Calculations on TlScO2 (R-3m) with r2SCAN meta-GGA yield an electronic dielectric constant of 7.88, a minimum optical vibrational frequency of 17 cm-1, a highest Γ-point phonon frequency including LO–TO splitting of 577 cm-1, a highest principal index of refraction of 2.95 and a maximum principal value of the scandium Born effective charge tensor of 4.36 e. With r2SCAN meta-GGA, we obtain for NaCl-type SrO an electronic dielectric constant of 3.52, a lowest optical phonon frequency ω_opt(Γ) of 214 cm-1 and a highest Γ-point phonon frequency including LO–TO splitting of 470 cm-1. As measured, it has an electronic permittivity of 3.31 (square of refractive index, labelled sodium D line). Calculations on K3NaP2O6F2 (P-3m1) with HSE06 hybrid DFT yield an electronic dielectric constant of 2.11, a lowest optical phonon frequency ω_opt(Γ) of 42 cm-1 and a highest Γ-point phonon frequency including LO–TO splitting of 1238 cm-1. With r2SCAN meta-GGA, we obtain for LaTaON2 (Cc) an electronic dielectric constant of 8.83, a minimum optical vibrational frequency of 74 cm-1, a highest Γ-point phonon frequency including LO–TO splitting of 970 cm-1, a highest principal index of refraction of 3.18 and a maximum principal value of the tantalum Born effective charge tensor of 9.42 e. Calculations on ScOF (Imma) with HSE06 hybrid DFT yield an electronic dielectric constant of 2.84, a lowest optical phonon frequency ω_opt(Γ) of 81 cm-1 and a highest Γ-point phonon frequency including LO–TO splitting of 832 cm-1. Calculations on hexagonal La(OH)3 with HSE06 hybrid DFT yield an electronic dielectric constant of 2.99, a lowest optical phonon frequency ω_opt(Γ) of 110 cm-1 and a highest Γ-point phonon frequency including LO–TO splitting of 3870 cm-1. With r2SCAN meta-GGA, we obtain for RbTaF6 (R-3) an electronic dielectric constant of 2.13, a lowest optical phonon frequency ω_opt(Γ) of 74 cm-1 and a highest Γ-point phonon frequency including LO–TO splitting of 686 cm-1. Calculations on KAlMo2O8 (P-3m1) with r2SCAN meta-GGA yield an electronic dielectric constant of 2.95, a lowest optical phonon frequency ω_opt(Γ) of 30 cm-1, a highest Γ-point phonon frequency including LO–TO splitting of 1016 cm-1 and an average polar-mode frequency ⟨ω⟩ of 172 cm-1. Calculations on Mg3ZnO4 (Pm-3m) with r2SCAN meta-GGA yield an electronic dielectric constant of 3.43, a lowest optical phonon frequency ω_opt(Γ) of 189 cm-1, a highest Γ-point phonon frequency including LO–TO splitting of 675 cm-1 and a polar coupling factor 1/ε(∞) − 1/ε(0) of 0.2101. Calculations on CaAl2O4 (C2) with r2SCAN meta-GGA yield an electronic dielectric constant of 2.77, a minimum optical vibrational frequency of 61 cm-1, a highest Γ-point phonon frequency including LO–TO splitting of 940 cm-1 and a polar coupling factor 1/ε(∞) − 1/ε(0) of 0.293. With r2SCAN meta-GGA, we obtain for Sr7ClF13 (P-6) an electronic dielectric constant of 2.37, a lowest optical phonon frequency ω_opt(Γ) of -76 cm-1 and a highest Γ-point phonon frequency including LO–TO splitting of 412 cm-1. Calculations on M-Nb2O5 (I4/mmm) with r2SCAN meta-GGA yield an electronic dielectric constant of 4.81, a minimum optical vibrational frequency of -85 cm-1, a highest Γ-point phonon frequency including LO–TO splitting of 1017 cm-1, a highest principal index of refraction of 2.27 and a maximum principal value of the niobium Born effective charge tensor of 10.25 e. Calculations on MgP2O6 (C2) with r2SCAN meta-GGA yield an electronic dielectric constant of 2.29, a lowest optical phonon frequency ω_opt(Γ) of 86 cm-1 and a highest Γ-point phonon frequency including LO–TO splitting of 1371 cm-1. With r2SCAN meta-GGA, we obtain for CeNBr (P4/nmm) an electronic dielectric constant of 7.76. With r2SCAN meta-GGA, we obtain for ScTiTaO6 (C2/m) an electronic dielectric constant of 5.41, a lowest optical phonon frequency ω_opt(Γ) of 49 cm-1, a highest Γ-point phonon frequency including LO–TO splitting of 841 cm-1 and an average polar-mode frequency ⟨ω⟩ of 205 cm-1. With r2SCAN meta-GGA, we obtain for Sn2TeBr2 (P-3m1) an electronic dielectric constant of 9.52. With r2SCAN meta-GGA, we obtain for Li2MgF4 (C2/m) an electronic dielectric constant of 1.82, a minimum optical vibrational frequency of 53 cm-1, a highest Γ-point phonon frequency including LO–TO splitting of 699 cm-1, a total width of the hyperbolic bands of 295 cm-1 and a lowest IR-active phonon frequency of 199 cm-1. Calculations on Li2MgGeO4 (C2/m) with r2SCAN meta-GGA yield an electronic dielectric constant of 3.33, a lowest optical phonon frequency ω_opt(Γ) of 105 cm-1, a highest Γ-point phonon frequency including LO–TO splitting of 775 cm-1, a lowest IR-active phonon frequency of 141 cm-1 and a static birefringence of 3.02. Calculations on Ca4P2O (I4/mmm) with r2SCAN meta-GGA yield an electronic dielectric constant of 6.50. With r2SCAN meta-GGA, we obtain for NaCuZnTe2 (I-4m2) an electronic dielectric constant of 7.50. Calculations on AcGaO3 (R3m) with r2SCAN meta-GGA yield an electronic dielectric constant of 4.08. With r2SCAN meta-GGA, we obtain for KNaSiF6 (F-43m) an electronic dielectric constant of 1.79, a minimum optical vibrational frequency of 71 cm-1, a highest Γ-point phonon frequency including LO–TO splitting of 810 cm-1 and a polar coupling factor 1/ε(∞) − 1/ε(0) of 0.320. Calculations on bromide of Millon's base (Hg2NBr) with r2SCAN meta-GGA yield an electronic dielectric constant of 4.82. Calculations on Sc2Se3 (R-3) with DFT (PBEsol) yield an electronic dielectric constant of 10.34, a lowest optical phonon frequency ω_opt(Γ) of 91 cm-1, a highest Γ-point phonon frequency including LO–TO splitting of 313 cm-1, a maximum principal value of the scandium Born effective charge tensor of 7.49 e and a highest principal index of refraction of 3.25. With r2SCAN meta-GGA, we obtain for RbNi2Se3 (R-3m) an electronic dielectric constant of 12.69. Calculations on BaP2O5F2 (C2) with r2SCAN meta-GGA yield an electronic dielectric constant of 2.47, a lowest optical phonon frequency ω_opt(Γ) of 40 cm-1 and a highest Γ-point phonon frequency including LO–TO splitting of 1327 cm-1. With r2SCAN meta-GGA, we obtain for NbBO4 (I41/amd) an electronic dielectric constant of 5.47, a minimum optical vibrational frequency of 150 cm-1, a highest Γ-point phonon frequency including LO–TO splitting of 1143 cm-1, a total width of the hyperbolic bands of 419 cm-1 and a lowest IR-active phonon frequency of 311 cm-1. With r2SCAN meta-GGA, we obtain for Sr(N3)2 (I4/mcm) an electronic dielectric constant of 2.69, a lowest optical phonon frequency ω_opt(Γ) of 39 cm-1 and a highest Γ-point phonon frequency including LO–TO splitting of 2281 cm-1. With r2SCAN meta-GGA, we obtain for K3VO4 (I-42m) an electronic dielectric constant of 2.48, a lowest optical phonon frequency ω_opt(Γ) of 58 cm-1 and a highest Γ-point phonon frequency including LO–TO splitting of 862 cm-1. With r2SCAN meta-GGA, we obtain for Na2HfF6 (P42/mnm) an electronic dielectric constant of 1.95, a lowest optical phonon frequency ω_opt(Γ) of 38 cm-1 and a highest Γ-point phonon frequency including LO–TO splitting of 595 cm-1. With r2SCAN meta-GGA, we obtain for RaIF (P4/nmm) an electronic dielectric constant of 3.46. With r2SCAN meta-GGA, we obtain for MgAl2F8 (C222) an electronic dielectric constant of 1.75.